r²SCAN run on zinc-blende ZnS (F4̄3m), ε_biax = +1% in the (111) plane finished: cell length a = 5.412 Å, mass density = 4.084 g cm⁻³, average nearest-neighbor distance = 2.336 Å, minimum first-shell distance around Zn = 2.336 Å, longest Zn bond length in the first coordination shell = 2.346 Å, out-of-plane strain normal to (111) = -0.633 %; vs measured: unstrained ZnS (F-43m): density 4080 kg/m³ (polycrystal, standard CVD); unstrained ZnS (sphalerite 3C, F-43m): a = 5.4 Å (cubic cell)